rev-vdW-DF2 gives GeTiO3 [R-3] (remark: without LO-TO splitting) a highest-frequency Γ mode without LO–TO splitting of 663 1/cm.
PBE+D3(BJ) gives table salt [Fm$\bar{3}$m] (lattice fixed to that of NaBr) (remark: without LO-TO splitting) a highest-frequency Γ mode without LO–TO splitting of 109 1/cm. When unstrained NaCl (cubic, Fm-3m) is measured, the zone-centre TO phonon is 164 cm⁻¹.
r²SCAN+rVV10 gives cubic perovskite caesium calcium chloride (under biaxial strain of +3% in the (110) plane) (remark: without LO-TO splitting) a highest-frequency Γ mode without LO–TO splitting of 276 1/cm.
PET-OMAD-S (machine-learned potential) predicts that Ta$_{2}$NbBiO$_{10}$ [Pm] (remark: without LO-TO splitting) has a highest-frequency Γ mode without LO–TO splitting of 865 1/cm.
MACE-MPA-0+D3(BJ) (machine-learned potential) predicts that lanthanum yttriate [P3m1] (remark: without LO-TO splitting) has a highest-frequency Γ mode without LO–TO splitting of 467 1/cm.
DFT (PBEsol) gives lanthanum monobismuthide [Fm$\bar{3}$m] (remark: without LO-TO splitting) a highest-frequency Γ mode without LO–TO splitting of 108 1/cm.
PET-OMat-S (machine-learned potential) gives Hf$_{5}$ZrN$_{6}$ [P2/m] (remark: without LO-TO splitting) a highest-frequency Γ mode without LO–TO splitting of 517 1/cm.
DFT (LDA) predicts that Si2N2O [Cmc21] (+1% biaxial strain in the (001) plane) (remark: without LO-TO splitting) has a highest-frequency Γ mode without LO–TO splitting of 1059 1/cm.
DFT (PBE) predicts that hcp metallic rhodium (uniaxially strained by +2.4% along [11$\bar{2}$0]) (remark: without LO-TO splitting) has a highest-frequency Γ mode without LO–TO splitting of 238 1/cm.
SevenNet-0+D3(BJ) (machine-learned potential) predicts that Sc6YN7 [Immm] (remark: without LO-TO splitting) has a highest-frequency Γ mode without LO–TO splitting of 652 1/cm.
DFT (PBE) gives ordered Hf$_{0.2}$Ti$_{0.8}$N [R$\bar{3}$m] (remark: without LO-TO splitting) a highest-frequency Γ mode without LO–TO splitting of 576 1/cm.
PET-OMat-S (machine-learned potential) gives In$_{4}$Al$_{4}$N$_{5}$P$_{3}$ [Pm] (remark: without LO-TO splitting) a highest-frequency Γ mode without LO–TO splitting of 695 1/cm.
DFT (PBE) predicts that ordered Ba$_{0.5}$Sr$_{0.5}$Ga$_{2}$ [Pmmm] (remark: without LO-TO splitting) has a highest-frequency Γ mode without LO–TO splitting of 207 1/cm.
MACE-MPA-0+D3(BJ) (machine-learned potential) predicts that KLaHf$_{2}$O$_{6}$ [I$\bar{4}$2m] (+3% uniaxial deformation along [001], cell otherwise fixed) (remark: without LO-TO splitting) has a highest-frequency Γ mode without LO–TO splitting of 731 1/cm.
MACE-MPA-0+D3(BJ) (machine-learned potential) predicts that AuGaCl$_{4}$ [C2/m] (remark: without LO-TO splitting) has a highest-frequency Γ mode without LO–TO splitting of 267 1/cm.
MACE-MPA-0 (machine-learned potential) gives MgSnCSe [R3m] (uniaxially strained by -2.4% along [11$\bar{2}$0]) (remark: without LO-TO splitting) a highest-frequency Γ mode without LO–TO splitting of 584 1/cm.
PET-OMat-S (machine-learned potential) predicts that Sb2GaP2As [P3m1] (remark: without LO-TO splitting) has a highest-frequency Γ mode without LO–TO splitting of 334 1/cm.
SevenNet-l3i5 (machine-learned potential) predicts that Pt$_{2}$IrAg [C2/m] (remark: without LO-TO splitting) has a highest-frequency Γ mode without LO–TO splitting of 200 1/cm.
SevenNet-0 (machine-learned potential) gives Co$_{2}$ZrSi$_{2}$ [I4/mmm] (uniaxially strained by -0.75% along [110]) (remark: without LO-TO splitting) a highest-frequency Γ mode without LO–TO splitting of 452 1/cm.
MACE-MPA-0 (machine-learned potential) gives Mg4SSeTe2 [P3m1] (remark: without LO-TO splitting) a highest-frequency Γ mode without LO–TO splitting of 349 1/cm.
PET-OMat-S (machine-learned potential) gives Ti$_{3}$WNi$_{2}$Al$_{6}$ [P2/m] (remark: without LO-TO splitting) a highest-frequency Γ mode without LO–TO splitting of 375 1/cm.
DFT (PBE) predicts that CdZnSSe [P3m1] (remark: without LO-TO splitting) has a highest-frequency Γ mode without LO–TO splitting of 280 1/cm.
CHGNet 0.3.0 (machine-learned potential) gives SnHfO4 [Cmmm] (remark: without LO-TO splitting) a highest-frequency Γ mode without LO–TO splitting of 686 1/cm.
DFT (PBE) predicts that ordered Sn$_{0.5}$Ge$_{0.5}$C$_{3}$ [P$\bar{4}$2m] (remark: without LO-TO splitting) has a highest-frequency Γ mode without LO–TO splitting of 965 1/cm.